DFT results

At the SCAN+rVV10 level, monoclinic MgAs2P2 (space group P21/c) (remark: doubtful: it includes the strain energy of another functional's geometry) shows an alloy formation enthalpy from the P21/c parent compounds MgP4 and MgAs4 of 41.01 meV/atom.
According to r²SCANh, MgAs3P (space group Pc) (remark: doubtful: it includes the strain energy of another functional's geometry) has an alloy formation enthalpy from the P21/c parent compounds MgP4 and MgAs4 of 22.05 meV/atom.